* bare TiN(100), reaction Ru(tmm)(CO)3 → Ru(tmm)(CO)2* + CO* (Ru(tmm)(CO)3 = tricarbonyl(trimethylenemethane)ruthenium) at a full inhibitor layer of diethyl disulfide (bound by Et2S2 → 2 C2H5S*; 2.8 per nm²), 1.78 nm² cell, gas at 10 Pa: transition-state theory on r2SCAN+rVV10 (remark: not checked against measurements; its electronic state is in doubt; the product can fall back, so it assumes a further step that takes 1 s; with estimated vibrations) log10 of the net rate per site in s⁻¹, ignoring competing reactions (150 °C) -25.9, log10 of the net rate per site in s⁻¹, ignoring competing reactions (250 °C) -21.5, log10 of the net rate per site in s⁻¹, ignoring competing reactions (350 °C) -19.6
* dried amorphous SiO2, with strained, exposed Si and 1.4 free OH per nm², reaction Ru(tmm)(CO)3 → Ru(tmm)(CO)2* + CO (Ru(tmm)(CO)3 = tricarbonyl(trimethylenemethane)ruthenium) at a full inhibitor layer of butanethiol (bound by BuSH → C4H9S* + H*; 0.7 per nm²), 1.45 nm² cell: r2SCAN+rVV10 (remark: an unconfirmed saddle; one patch of a glass that a learned potential made; the slab has a lower form) reacting Ru-O distance at the transition state 2.67 Å, reacting Ru-C distance at the transition state 2.82 Å
* clean Mo(110) surface, reaction CoCp2 → Co(C5H5)* + C5H5* (CoCp2 = bis(cyclopentadienyl)cobalt), A = 1.12 nm² per cell: optB88-vdW//r2SCAN+rVV10 (remark: r2SCAN+rVV10 missed its lab check on barriers; from a constrained structure, not a true saddle) transition-state energy (relative to the separated reactants) -2.88 eV
* clean Co(0001) surface, H2O adsorbed on a full inhibitor layer of acetylacetone (enol) (bound by Hacac → C5H7O2* + ½ H2; 2.7 per nm²), A = 1.47 nm² per cell: optB88-vdW//r2SCAN+rVV10 (remark: r2SCAN+rVV10 missed its lab check on layers' densities and losses) molecular adsorption energy (negative if bound) -0.35 eV
* OH-covered wurtzite CoO(0001) (5.7 bridging OH/nm²) as a model for the native oxide on Co, reaction O-H* + Ru(tmm)(CO)3 → O-Ru(CO)3(tmm·H)* (Ru(tmm)(CO)3 = tricarbonyl(trimethylenemethane)ruthenium) at a full inhibitor layer of (dimethylamino)trimethylsilane (bound by SiMe3(NMe2) + H* → SiC3H9* + C2H7N; 2.8 per nm²), A = 1.40 nm² per cell: rev-vdW-DF2//r2SCAN+rVV10 (remark: not checked against measurements; from a constrained structure, not a true saddle; this method nearly closes the oxide's gap) transition-state energy (relative to the separated reactants) 4.51 eV, activation barrier (from the adsorbed state) 4.84 eV, shift of the transition-state energy by the inhibitor (inhibited less uninhibited surface, each at its best site) 4.07 eV
* amorphous HfO₂ with 6.7 OH/nm², GaCl3 adsorbed on a full inhibitor layer of (dimethylamino)trimethylsilane (bound by SiMe3(NMe2) + H* → SiC3H9* + C2H7N; 2.5 per nm²), less one molecule per cell,, supercell area 1.19 nm², p_gas = 10 Pa: transition-state theory on optB88-vdW//r2SCAN+rVV10 (remark: not checked against measurements; one patch of a glass that a learned potential made; with estimated vibrations) log10 of the equilibrium fractional coverage by the intact molecule, ignoring reactions (250 °C) 0.0
* bare amorphous Al₂O₃ substrate, HfCl4 adsorbed on a full inhibitor layer of aniline (bound by aniline → C6H6N* + H*; 2.7 per nm²), less one molecule per cell,, A = 1.11 nm² per cell: r2SCAN+rVV10 (remark: one patch of a glass that a learned potential made) shortest distance from the molecule's Cl to an inhibitor's H 2.45 Å, shortest distance from the molecule's Hf to the surface's O 2.16 Å, height of the precursor's Hf above the undisturbed layer's top heavy atom -3.1 Å, net Bader charge of the adsorbed molecule -0.08 e
* clean Cu(110) surface, reaction HfCl4 → HfCl3* + Cl* at a full inhibitor layer of aniline (bound by aniline → C6H6N* + ½ H2; 3.7 per nm²), supercell area 1.08 nm², p_gas = 10 Pa: transition-state theory on rev-vdW-DF2//r2SCAN+rVV10 (remark: not checked against measurements; from a constrained structure, not a true saddle; the inhibitors move aside, over an unknown barrier; the product can fall back, so it assumes a further step that takes 1 s; with estimated vibrations) log10 of the net rate per site in s⁻¹, ignoring competing reactions (150 °C) -9.1, log10 of the net rate per site in s⁻¹, ignoring competing reactions (250 °C) -9.7, log10 of the net rate per site in s⁻¹, ignoring competing reactions (350 °C) -10.1
* clean W(110) surface, reaction [C4H9S]* + Hf(MeCp)2Me2 → Me* + [C4H9S]Hf(MeCp)2Me (Hf(MeCp)2Me2 = dimethylbis(methylcyclopentadienyl)hafnium) at a full inhibitor layer of butanethiol (bound by BuSH → C4H9S* + ½ H2; 6.1 per nm²), A = 1.48 nm² per cell: optB88-vdW//r2SCAN+rVV10 (remark: not checked against measurements; a structure isn't fully relaxed; an inhibitor lifts off the surface, over an unknown barrier; from a constrained structure, not a true saddle) transition-state energy (relative to the separated reactants) 4.35 eV, activation barrier (from the adsorbed state) 5.03 eV
* hydroxylated wz-ZnO(0001) slab with a bridging OH surface density of 5.6 nm⁻², reaction O-H* + Hf(NMe2)4 → O-Hf(NMe2)3* + HNMe2 (Hf(NMe2)4 = tetrakis(dimethylamido)hafnium) at a full inhibitor layer of aniline (bound by aniline + OH* → C6H6N* + H2O; 4.9 per nm²), supercell area 1.44 nm², p_gas = 10 Pa: transition-state theory on rev-vdW-DF2//r2SCAN+rVV10 (remark: not checked against measurements; from a constrained structure, not a true saddle; the polar slab has an unscreened field; with estimated vibrations) Arrhenius activation energy of the reaction from the adsorbed state (250 °C) 6.82 eV, log10 of the rate constant of the reaction from the adsorbed state in s⁻¹ (250 °C) -58.1, log10 of the reaction probability per collision (250 °C) -72.6
* bare Ru(0001), reaction [C2H5O]* + Ru(EtCp)(dmpd) → dmpd* + [C2H5O]Ru(EtCp) (Ru(EtCp)(dmpd) = (2,4-dimethylpentadienyl)(ethylcyclopentadienyl)ruthenium) at a full inhibitor layer of ethanol (bound by EtOH → C2H5O* + ½ H2; 5.7 per nm²), less one molecule per cell,, 1.57 nm² cell: r2SCAN+rVV10 (remark: not checked against measurements; from a constrained structure, not a true saddle) transition-state energy (relative to the separated reactants) 2.66 eV, activation barrier (from the adsorbed state) 3.31 eV
* bare cubic TaN(100), distorted, reaction Ru(C6H6)(chd) → C12H13Ru* + H* (by C-H scission, on the surface's metal atoms; Ru(C6H6)(chd) = (benzene)(1,3-cyclohexadiene)ruthenium), 1.54 nm² cell, gas at 10 Pa: transition-state theory on rev-vdW-DF2//r2SCAN+rVV10 (remark: this method missed its lab check on sticking probabilities; a higher saddle may lie on the way; a lower path may exist; a structure isn't fully relaxed; crowded by its periodic images; its electronic state is in doubt; the adsorbed molecule has a nearly broken bond; the ideal slab's distortion is peculiar to this cell) Arrhenius activation energy of the reaction from the adsorbed state (250 °C) 1.55 eV, log10 of the rate constant of the reaction from the adsorbed state in s⁻¹ (250 °C) 0.1
* amorphous MoO3 with 4.1 OH per nm² (a model of molybdenum's native oxide), carrying the product of O-H* + MoO2(acac)2 → O-MoO2(acac)* + Hacac, reaction MoO2(acac)* + H2 → MoHO(OH)(acac)*, A = 1.46 nm² per cell: rev-vdW-DF2//r2SCAN+rVV10 (remark: not checked against measurements; one patch of a glass that a learned potential made; the precursor's own reaction is doubtful) transition-state energy (relative to the separated reactants) 1.65 eV, reaction energy (from the separated reactants to the adsorbed products) 0.64 eV
* a-Si₃N₄ with 4.3 F/nm² and 4.3 NH/nm², reaction Ru(PhEt)(Et-chd) → Ru(PhEt)* + Et-chd (Ru(PhEt)(Et-chd) = (1-ethyl-1,4-cyclohexadiene)(ethylbenzene)ruthenium), A = 1.16 nm² per cell: ωB97M-V//r2SCAN+rVV10 (remark: r2SCAN+rVV10 missed its lab check on barriers; a higher saddle may lie on the way; a lower path may exist; an approximate top, which may be no true saddle; crowded by its periodic images; its edge-sharing tetrahedra may be unusually reactive; one patch of a glass that a learned potential made; the slab has a lower form) activation barrier (from the adsorbed state) 2.09 eV
* hydroxylated hexagonal La2O3(0001), with 10.0 OH per nm², reaction [C6H6N]* + HfCl4 → Cl* + [C6H6N]HfCl3 at a full inhibitor layer of aniline (bound by aniline + OH* → C6H6N* + H2O; 3.3 per nm²), less one molecule per cell,, 1.20 nm² cell, gas at 10 Pa: transition-state theory on rev-vdW-DF2//r2SCAN+rVV10 (remark: not checked against measurements; from a constrained structure, not a true saddle; in the adsorbed product the ligand only bridges to the surface; the constraint may raise the top; the products lie above the transition state; the slab has a lower form; the surface has many forms, and lower ones may exist; with estimated vibrations) log10 of the net rate per site in s⁻¹, ignoring competing reactions (150 °C) 4.2, log10 of the net rate per site in s⁻¹, ignoring competing reactions (250 °C) 4.1, log10 of the net rate per site in s⁻¹, ignoring competing reactions (350 °C) 4.0
* Ge(100)-(2×1) with two H per dimer, one on each dimer atom, reaction Ge-H* + Si2H6 → Ge-SiH2(SiH3)* + H2, supercell area 1.28 nm², p_gas = 10 Pa: transition-state theory on rev-vdW-DF2//r2SCAN+rVV10 (remark: this method missed its lab check on sticking probabilities; other bonds change too) log10 of the net rate per site in s⁻¹, ignoring competing reactions (150 °C) -12.9, log10 of the net rate per site in s⁻¹, ignoring competing reactions (250 °C) -10.1, log10 of the net rate per site in s⁻¹, ignoring competing reactions (350 °C) -8.1, log10 of the net rate per site in s⁻¹, ignoring competing reactions (450 °C) -6.7
* Si(100)-(2×1), with one H on each dimer atom, carrying the product of Si-H* + Ru(C6H6)(chd) → Si-Ru(C6H6)(chd·H)*, reaction Ru(C6H6)(chd·H)* + H2 → RuH(C6H6)* + chd·H2, A = 1.18 nm² per cell: rev-vdW-DF2//r2SCAN+rVV10 (remark: not checked against measurements) reaction energy (from the separated reactants to the separated products) -0.46 eV
* native oxide of tungsten, modeled as amorphous WO₃ with 4.1 OH per nm², reaction O-[C6H11]* + Ru(EtCp)2 → O-Ru(EtCp)* + [C6H11]EtCp (Ru(EtCp)2 = bis(ethylcyclopentadienyl)ruthenium) at a full inhibitor layer of 3-hexyne (bound by hexyne + H* → C6H11*; 2.7 per nm²), less one molecule per cell,, supercell area 1.46 nm², p_gas = 10 Pa: transition-state theory on HSE06-D3(BJ)//r2SCAN+rVV10 (remark: not checked against measurements; from a constrained structure, not a true saddle; one patch of a glass that a learned potential made; with estimated vibrations) log10 of the rate constant of the reaction from the adsorbed state in s⁻¹ (250 °C) -41.3
* β-Mo₂N-type W₂N(001), tetragonal, bare, reaction Hf(NMe2)4 → C8H23HfN4* + H* (by C-H scission, on the surface's metal atoms; Hf(NMe2)4 = tetrakis(dimethylamido)hafnium), A = 1.46 nm² per cell: r2SCAN+rVV10 (remark: the slab has a lower form) Bader charge of the reacting W atom at the transition state 1.11 e, Bader charge of the reacting C atom at the transition state 0.15 e, Bader charge of the reacting H atom at the transition state -0.17 e
* bare WC(0001), W-terminated, reaction Mo(CO)6 → MoC4O4* + CO* + CO*, A = 0.88 nm² per cell: r2SCAN+rVV10 (remark: not checked against measurements; other bonds change too) reaction energy (from the separated reactants to the adsorbed products, with the surface annealed) -5.55 eV
* Cu2O(100) with 5.6 bridging OH per nm² (a model of copper's native oxide), carrying the product of O-H* + MoOF4 → O-MoOF3* + HF, reaction MoOF3* + H2 → MoHOF2* + HF, 1.43 nm² cell, gas at 10 Pa: transition-state theory on r2SCAN+rVV10 (remark: not checked against measurements; the precursor's own reaction is doubtful) log10 of the rate constant of desorption of the gaseous product in s⁻¹ (250 °C) 11.0, log10 of the reaction probability per collision (250 °C) -13.7
* Si₀.₅Ge₀.₅(100) whose mixed Si-Ge dimers bear OH on Si and H on Ge, on alternating sides of the row, reaction O-H* + MoOCl4 → O-MoOCl3* + HCl, A = 1.22 nm² per cell: HSE06-D3(BJ)//r2SCAN+rVV10 (remark: not checked against measurements; its electronic state is in doubt; one random arrangement of the alloy) reaction energy (from the separated reactants to the adsorbed products) -1.16 eV, reaction energy (from the separated reactants to the separated products) -0.92 eV, desorption energy of the gaseous product 0.24 eV